Sr3La3Zn2RuO12 [Cm] was studied in r2SCAN, where its nearest neighbours (Ru–O) equals 1.91 Å, its nearest neighbours (Zn–O) equals 1.96 Å, its nearest neighbours (La–O) equals 2.26 Å and its nearest neighbours (Sr–O) equals 2.41 Å. Within r²SCAN+rVV10, the bismuth antimonide Bi7Sb [Cm] is found to have a nearest neighbours (Bi–Sb) of 2.98 Å and a nearest neighbours (Bi–Bi) of 3.06 Å. the strontium copper neptunium sulfide SrCuNpS3 [Cmcm] was studied in r2SCAN, where its nearest neighbours (Cu–S) equals 2.32 Å, its nearest neighbours (Np–S) equals 2.81 Å and its nearest neighbours (Sr–S) equals 3.01 Å. CmFeC2 [Amm2] was studied in r2SCAN, where its nearest neighbours (C–C) equals 1.41 Å, its nearest neighbours (Fe–C) equals 1.93 Å and its nearest neighbours (Cm–C) equals 2.66 Å. CaCuRhF6 [P42nm] was studied in r2SCAN, where its nearest neighbours (Rh–F) equals 2.02 Å, its nearest neighbours (Cu–F) equals 2.11 Å and its nearest neighbours (Ca–F) equals 2.22 Å. Pb3MgBr8 [R-3m] was studied in r²SCAN+rVV10, where its nearest neighbours (Mg–Br) equals 2.72 Å and its nearest neighbours (Pb–Br) equals 3.00 Å. Within r2SCAN, BaSn2O3 [Pnn2] is found to have a nearest neighbours (Sn–O) of 2.02 Å and a nearest neighbours (Ba–O) of 2.59 Å. Within r²SCAN+rVV10, C8H8HoNO9 [P-1] is found to have a nearest neighbours (H–O) of 0.97 Å, a nearest neighbours (N–H) of 1.03 Å, a nearest neighbours (H–C) of 1.08 Å, a nearest neighbours (C–O) of 1.25 Å, a nearest neighbours (C–C) of 1.37 Å and a nearest neighbours (Ho–O) of 2.27 Å. the copper gallium telluride Cu3GaTe4 [Pmn21] was studied in r²SCAN+rVV10, where its nearest neighbours (Cu–Te) equals 2.52 Å and its nearest neighbours (Ga–Te) equals 2.63 Å. Within r2SCAN, the iron rhodium iridium boride FeRhIr3B3 [Pmmm] is found to have a nearest neighbours (Ir–B) of 2.11 Å, a nearest neighbours (Rh–B) of 2.19 Å, a nearest neighbours (Fe–Rh) of 2.71 Å and a nearest neighbours (Fe–Ir) of 2.77 Å. the iron silicide Fe5Si [P-3m1] was studied in r2SCAN, where its nearest neighbours (Fe–Fe) equals 2.43 Å and its nearest neighbours (Fe–Si) equals 2.47 Å. Within r²SCAN+U, the thallium neptunium oxide Tl2NpO4 [I4/mmm] is found to have a nearest neighbours (Np–O) of 1.88 Å and a nearest neighbours (Tl–O) of 2.98 Å. ordered Cs1.5Rb0.5Po [P-4m2] was studied in r²SCAN+rVV10, where its nearest neighbours (Cs–Po) equals 3.84 Å and its nearest neighbours (Rb–Po) equals 3.84 Å. Within r2SCAN, the zirconium iridium germanide Zr2IrGe2 [P4/mbm] is found to have a nearest neighbours (Ir–Ge) of 2.48 Å and a nearest neighbours (Zr–Ge) of 2.76 Å. the Co-Ga compound CoGa3 [Cmcm] was studied in r2SCAN, where its nearest neighbours (Co–Ga) equals 2.46 Å. the Ca-Ir-Pd compound CaIrPd [Imma] was studied in r2SCAN, where its nearest neighbours (Ir–Ir) equals 2.57 Å, its nearest neighbours (Ir–Pd) equals 2.71 Å and its nearest neighbours (Ca–Pd) equals 3.05 Å.